Calculated properties

When the gas-phase bond fission of GaHCl2 yielding GaHCl + Cl is calculated with PBE0-D3(BJ)//ωB97X-D3(BJ) (remark: not checked against measurements), the bond dissociation energy D_0 is 4.27 eV. We ran LAK on r2SCAN geometries on an O atom (neighbours Zn at 1.98 Å (which has 4 O), Zn at 2.01 Å (4 O), Zn at 2.12 Å (4 O), In at 2.25 Å (5 O); 2.31 Å from the defect) at interstitial H (charge 0; as H on metal; nearest metals Zn at 1.8 Å, Zn at 2.4 Å, Zn at 2.4 Å, Zn at 2.7 Å and Zn at 3.1 Å) in amorphous In-Ga-Zn oxide (In:Ga:Zn = 1:1:2) (remark: a learned potential made the glass; this form is never the stable one in HSE06) and found that its ¹⁷O isotropic hyperfine coupling constant is -53.0 MHz, its smallest-magnitude ¹⁷O A-tensor principal component is -29.0 MHz, its ¹⁷O hyperfine coupling Ayy (intermediate-magnitude principal value) is -29.0 MHz and its ¹⁷O hyperfine tensor eigenvalue of greatest magnitude is -102 MHz. We ran HSE06 on r2SCAN geometries on an O atom (bonded to 3 In; 2.72 Å from the defect) at an O vacancy (charge 0; the missing O was bonded to 3 In and 1 Zn; nearest metals In at 1.7 Å, Zn at 1.8 Å, In at 2.2 Å, In at 3.0 Å and In at 3.3 Å) in amorphous oxide of In and Zn in the atomic ratio 2:1 (remark: such values missed their lab check; a learned potential made the glass; it may ionize in a larger cell) and found that its nuclear quadrupole coupling constant C_Q of ¹⁷O is 3.54 MHz. When Zn_Ga at the Ga core of the 90° Shockley partial dislocation in gallium phosphide (F-43m) (Burgers vector 1/6⟨112⟩, line along ⟨110⟩, glide plane (111), core structure: glide set, with the double-period reconstruction, one defect per 15.4 Å of line) is calculated with DFT (r2SCAN), the nearest-neighbor distance of Zn in bulk, q = -1 is 2.35 Å and the net charge on the zinc atom from Löwdin population analysis, for the bulk defect with total charge -1 is 1.29 e. We ran transition-state theory on RPBE//r2SCAN+rVV10 on the reaction Cl* + H* → HCl(g) (recombinative desorption) at neighbouring atoms of two dimers in one row (Si-Cl and Si-H) on otherwise clean Si(001)-2×1 in which one Ga atom replaces the first atom's dimer partner (periodic surface cell, 2.36 nm²) (remark: r2SCAN+rVV10 missed its lab check on barriers; the products lie above the transition state) and found that its log10 of the rate coefficient for crossing the barrier, in s⁻¹, at 400 °C is -4.2, its log10 of the rate coefficient for crossing the barrier, in s⁻¹, at 600 °C is -0.1, its log10 of the rate coefficient for crossing the barrier, in s⁻¹, at 800 °C is 2.5 and its log10 of the rate coefficient for crossing the barrier, in s⁻¹, at 1000 °C is 4.3. We ran B2GP-PLYP-D3(BJ)//ωB97X-D3(BJ) on the gas-phase bond fission of ClF5 yielding ClF4 + F (remark: not checked against measurements) and found that its bond dissociation energy D_0 is 1.61 eV. When an N atom (in C7H13N2Zr; bonded to 2 H and Zr; accepting an H bond from O) of the adsorbed product of the step O-Zr(C5H5)(NMe2)2* + NH3 → O-Zr(C5H5)(NH2)(NMe2)* + HNMe2 (earlier: ZrCp(NMe2)3 binds at O-H and loses NMe2 as HNMe2) on hydroxylated α-cristobalite SiO2(101) (single silanols, 4.9 OH/nm²) (at a coverage of 0.61/nm²) is calculated with PBEsol ΔSCF on r2SCAN+rVV10 geometries (remark: its lab check passed, but had no case like this; the product may have lower forms), the BE(N 1s) relative to E_vac of the surface prior to adsorption (single-line experimental calibration) is 403.42 eV. When a N-for-O substitution in monoclinic hafnium oxide (P21/c) (global-minimum configuration found for each charge state) is calculated with DFT (r2SCAN) (remark: its two charges lie on unlike sites or axes; not checked against measurements), the charge-state transition level (2+/-) referenced to the VBM is 0.93 eV, the rate of change with pressure of ET − EV for the (+2/-1) level is 1 meV/GPa and the pressure coefficient of the energy separation from the (+2/-1) level up to the CBM is 5 meV/GPa. When a surface N atom (bonded to 2 H and Si, and to Hf of the adsorbate; 0.2 Å above the adsorbate-free surface's top heavy atom) beside the adsorbed product of the step N-H* + HfCp(NMe2)3 → N-Hf(NMe2)3* + CpH on (0001) face of beta-Si3N4 bearing 6.0 NH2 and 6.0 NH species per square nanometre (at a coverage of 0.67/nm²) is calculated with r2SCAN on r2SCAN+rVV10 geometries (remark: the product may have lower forms), the Q_Bader of N (ground state) is -1.62 e and the Bader charge of N with the core hole (hole charge included) is -1.44 e. We ran detailed balance with unit sticking on rev-vdW-DF2 on AlFI2 on Al-terminated γ-TiAl(110) (remark: this method missed its lab check on binding energies; some starts fell apart, so it may be short-lived) and found that its log10 of the thermal desorption rate constant k_des in s⁻¹ at 200 °C is -6.7, its log10 of the thermal desorption rate constant k_des in s⁻¹ at 300 °C is -2.5 and its log10 of the thermal desorption rate constant k_des in s⁻¹ at 400 °C is 0.4. We ran r2SCAN ΔSCF on r2SCAN+rVV10 geometries on an F atom (bonded to Si, and to Al of the surface; one of 2 alike) of intact adsorbed SiF4 on bare AlN(10-10) (coverage 1.08 per nm²) (remark: not checked against measurements; at best metastable, as a reacted form is lower) and found that its initial-state term of ΔEB(F 1s) relative to F attached to Si in SiF4 gas is 2.04 eV. When the gas-phase protolysis Pt(MeCp)(CH3)3 + HI → Pt(MeCp)(CH3)2I + CH4 is calculated with PW6B95-D3(BJ)//ωB97X-D3(BJ) (remark: the same calculation in ωB97M-V missed its lab check on transition metals' reaction enthalpies), the 298 K reaction enthalpy is -125.7 kJ/mol. When the reaction Mo(NMe2)4 → Mo(NMe2)3* + NMe2* (opening one of the surface's Si-Si bonds; Mo(NMe2)4 = tetrakis(dimethylamido)molybdenum) on Si(100)-(2×1), with one H on each dimer atom (1.18 nm² cell) is calculated with optB88-vdW//r2SCAN+rVV10 (remark: r2SCAN+rVV10 missed its lab check on barriers; a higher saddle may lie on the way; a structure isn't fully relaxed; an electron probably moves on adsorption; an unconfirmed saddle), the activation barrier relative to the adsorbed state is 1.01 eV. When the H-transfer step from adsorbed CH3CH(CH3)OH to the Ni(111) surface, CH3CH(CH3)OH* → CH3CH(CH2)OH* + H* is calculated with rev-vdW-DF2, the stretched C-H bond length in the TS geometry (bond breaking) is 1.53 Å, the absolute value of the transition-state imaginary frequency, frozen slab is 917 1/cm, the net charge on the adsorbate at the saddle point (Bader partitioning) is -0.12 e and the ZPE difference between transition state and initial state is -0.16 eV. We ran ωB97M-V without VV10//ωB97X-D3(BJ) on gaseous NiOF (name: fluorooxonickel) (remark: not checked against measurements) and found that its static electronic polarizability (αxx + αyy + αzz)/3 is 4.32 Å³. When the gas-phase reaction Al(N(CH3)2)2Cl → Al(N(CH3)2)2 + Cl is calculated with ωB97M-V//PBE0-D3(BJ) (remark: not checked against measurements), the ΔH_298K of reaction is 521.7 kJ/mol. We ran rev-vdW-DF2 on the reaction AlF* + H* → Al* + HF* on Al-terminated Al3Ti(110) (remark: this method puts whole depositions too far uphill) and found that its reaction energy for separately adsorbed reactants and products is 1.72 eV. We ran DFT (r2SCAN) on an O atom (bonded to 3 In and 1 Zn; 3.13 Å from the defect) at an O vacancy holding two H (charge +2; as one H on metal and a hydroxyl; the missing O was bonded to 2 In and 1 Ga; nearest metals In at 2.1 Å, In at 2.4 Å, Ga at 2.4 Å, Ga at 3.2 Å and Zn at 3.5 Å) in amorphous In-Ga-Zn oxide (In:Ga:Zn = 3:1:2) (remark: such values missed their lab check; a learned potential made the glass) and found that its nuclear quadrupole coupling constant C_Q of ¹⁷O is 3.58 MHz and its EFG asymmetry parameter η is 0.50. When NiI on the Al/Ni-terminated (110) surface of NiAl is calculated with optB88-vdW//rev-vdW-DF2 (remark: the same calculation in rev-vdW-DF2 missed its lab check), the formation energy relative to Ni(s), HI(g) and H2(g) is -0.91 eV. We ran r2SCAN on r2SCAN+rVV10 geometries on the reaction Si-O + H2 → Si-H + H-O of one molecule with one Si-O bond in phosphosilicate glass (PSG) with P:Si = 1:8 (Si32P4O74 model) (attack on Si bonded to 4 O, cleaving one typical 1.62 Å bond to O that bridges 2 Si at 148°) (remark: not checked against measurements; the glass is a bond-switching model) and found that its encounter complex energy relative to the infinitely separated molecule and glass is 0.17 eV. When the gas-phase dissociative ionization e⁻ + RuCpCl(CO) → RuCl(CO)⁺ + Cp + 2 e⁻ is calculated with B2GP-PLYP-D3(BJ)//ωB97X-D3(BJ) (remark: not checked against measurements), the thermochemical reaction threshold ΔE(0 K) is 13.06 eV. We ran DD-PBE0 on r2SCAN+rVV10 geometries on Ba-substituted perovskite SrTiO3 (1 Ba on Sr sites per 4 formula units) ((001)-oriented film under -1% biaxial strain, space group P4mm) (remark: not checked against measurements; for one orientation of the dopants) and found that its calculated band gap is 3.35 eV. We ran LAK on r2SCAN geometries on a Zn atom (bonded to 4 O; to 5 O without the defect; 2.61 Å from the defect) at an O vacancy holding one H (charge +1; as H on metal; the missing O was bonded to 1 In, 1 Ga and 2 Zn; nearest metals Ga at 1.9 Å, Zn at 2.0 Å, In at 2.5 Å, Zn at 2.6 Å and Zn at 3.3 Å) in amorphous 1:1:4 indium-gallium-zinc oxide (remark: such values missed their lab check; a learned potential made the glass) and found that its ⁶⁷Zn quadrupolar coupling constant C_Q is -18.4 MHz. We ran r2SCAN-D4//ωB97X-D3(BJ) on the gas-phase reaction Al(CH3CH(CH3)O)(CH3)2 + Si(CH3)(OSiH3)3 → Al(CH3)3 + Si(OSiH3)3(OCH(CH3)2) (second reactant: a molecular model of a methyl; surface modeled: a low-k organosilicate) (remark: not checked against measurements; another of the model's groups binds in the highest saddle, which may lie too low) and found that its ΔH‡ (298 K, singlet path, vs. separated reactants) is 44.7 kJ/mol.